Simulation summary

1. the reaction 1/2 [RhCl(CO)2]2(g) + 3/2 H2O2(g) → Rh(s) + 2 CO2(g) + HCl(g) + H2O(g): rev-vdW-DF2 (remark: this method missed its lab check, putting depositions too far uphill) electronic reaction energy -5.10 eV, reaction free energy with each gas at 1 bar (200 °C) -6.30 eV, reaction free energy with each gas at 1 bar (300 °C) -6.53 eV, reaction free energy with each gas at 1 bar (400 °C) -6.75 eV
2. reaction MoOCl4(g) + 2 SiH(CH3)3(g) → Mo(s) + 2 SiCl2(g) + CO(g) + 5/2 H2(g) + 5 CH3(g): r2SCAN+rVV10//rev-vdW-DF2 (remark: this method missed its lab check, putting depositions too far uphill) electronic reaction energy 14.19 eV, reaction free energy with each gas at 1 bar (200 °C) 7.94 eV, reaction free energy with each gas at 1 bar (300 °C) 6.85 eV, reaction free energy with each gas at 1 bar (400 °C) 5.75 eV
3. reaction RuOF4(g) + 3 CO(g) → Ru(s) + 2 CF2O(g) + CO2(g): RPBE//rev-vdW-DF2 (remark: this method missed its lab check, putting depositions too far uphill) electronic reaction energy -4.74 eV, reaction free energy with each gas at 1 bar (200 °C) -3.66 eV, reaction free energy with each gas at 1 bar (300 °C) -3.47 eV, reaction free energy with each gas at 1 bar (400 °C) -3.28 eV